DFT results

At the HSE (33% exact exchange) defect energies in mass action level, zinc-doped GaSb containing 45 mol% GaAs, with a dopant concentration of 10^17.8 cm⁻³, after growth in 10^−1 bar of hydrogen at 450 °C and anion share 0.5 followed by annealing at 450 °C (remark: an upper limit) shows a log10 of the compensating charge density in cm⁻³ of 12. According to RPBE, the (0 1 0) face of MoNiB [No. 63] has a RPBE energy barrier for dissociative chemisorption of CO(g) of 0.27 eV, a RPBE energy barrier for CO dissociation from the molecularly adsorbed state of 1.62 eV, a RPBE transition-state energy for CO dissociation of 0.27 eV, a DFT-RPBE adsorption energy E$_{ad}$ of molecularly adsorbed CO of -1.35 eV and a RPBE dissociative adsorption energy of CO (adjacent fragments) of -0.95 eV.